Calculations on HCl* → Cl* + H* on Si-terminated tetragonal MoSi2(112) with 9.7 preadsorbed F atoms per nm² (1.24 nm² surface supercell) with harmonic transition-state theory on RPBE//rev-vdW-DF2 (remark: the surface itself rearranges; may include a further rebuilding of the surface) yield a log10 kf(200 °C) in s⁻¹ of 4.4, a log10 kf(300 °C) in s⁻¹ of 5.7 and a log10 kf(400 °C) in s⁻¹ of 6.6.
With harmonic transition-state theory on r2SCAN+rVV10//rev-vdW-DF2, we obtain for the reaction Al(CH3)2Cl* + TaF5* → Al(CH3)2ClF* + TaF4* on the Al-terminated Al3Ta(110) surface (remark: the same calculation in rev-vdW-DF2 missed its lab check on barriers; further bonds break past the saddle) a log10 of the forward rate constant in s⁻¹ at 200 °C, per site at unit coverages of 9.5, a log10 of the forward rate constant in s⁻¹ at 300 °C, per site at unit coverages of 10.0, a log10 of the forward rate constant in s⁻¹ at 400 °C, per site at unit coverages of 10.4 and a log10(k_rev/s⁻¹) at 300 °C, per site at unit coverages of 6.7.
Calculations on SiI3CH2CHCH2* → SiI2CH2CHCH2* + I* on Co/Si-terminated CoSi(100) with harmonic transition-state theory on optB88-vdW//rev-vdW-DF2 (remark: the same calculation in rev-vdW-DF2 missed its lab check on barriers) yield a log10 kf(200 °C) in s⁻¹ of 10.4, a log10 kf(300 °C) in s⁻¹ of 10.8, a log10 kf(400 °C) in s⁻¹ of 11.0 and a log10 of the reactive sticking probability at 300 °C of 0.0.
Calculations on the reaction SiHF3* → SiF3* + H* on W(110) with harmonic transition-state theory on optB88-vdW//rev-vdW-DF2 (remark: the same calculation in rev-vdW-DF2 missed its lab check on barriers; it probably has a faster way to split; no saddle was found on the path) yield a log10 kf(200 °C) in s⁻¹ of 12.3, a log10 kf(300 °C) in s⁻¹ of 12.5, a log10 kf(400 °C) in s⁻¹ of 12.7, a log10(k_rev/s⁻¹) at 300 °C, per site at unit coverages of 0.4 and a log10 of the reactive sticking probability at 300 °C of -0.5.
With harmonic transition-state theory on optB88-vdW//rev-vdW-DF2, we obtain for SiFI_ad → SiF_ad + I_ad on PtSi (011) (Si-terminated, axes b < a < c) (remark: the same calculation in rev-vdW-DF2 missed its lab check on barriers) a log10 kf(200 °C) in s⁻¹ of 11.4, a log10 kf(300 °C) in s⁻¹ of 11.6, a log10 kf(400 °C) in s⁻¹ of 11.8 and a log10(k_rev/s⁻¹) at 300 °C, per site at unit coverages of 8.1.
Calculations on decomposition of surface-bound CNH to CN* and H* on Ru/Si-terminated CsCl-type RuSi (110) with harmonic transition-state theory on optB88-vdW//rev-vdW-DF2 (remark: the same calculation in rev-vdW-DF2 missed its lab check on barriers) yield a log10 kf(200 °C) in s⁻¹ of 0.8, a log10 kf(300 °C) in s⁻¹ of 2.8, a log10 kf(400 °C) in s⁻¹ of 4.2 and a log10(k_rev/s⁻¹) at 300 °C, per site at unit coverages of 6.2.
Calculations on the reaction PH* → H* + P* on Mo/N-terminated β-Mo2N(001) with harmonic transition-state theory on RPBE//rev-vdW-DF2 (remark: the program warned about an electronic state; the saddle is mainly another motion than the bond's breaking) yield a log10 kf(200 °C) in s⁻¹ of 10.0, a log10 kf(300 °C) in s⁻¹ of 10.6 and a log10 kf(400 °C) in s⁻¹ of 10.9.
Calculations on the reaction Ta(NH3)Cl5* → Ta(HCl)(NH2)Cl4* on N-terminated ε-TaN(10-11) with harmonic transition-state theory on rev-vdW-DF2 (remark: this method missed its lab check on barriers; only an estimate, as no saddle converged) yield a log10 kf(200 °C) in s⁻¹ of -16.0, a log10 kf(300 °C) in s⁻¹ of -10.4, a log10 kf(400 °C) in s⁻¹ of -6.5 and a decadic logarithm of the backward rate coefficient in s⁻¹ at 300 °C of 13.1.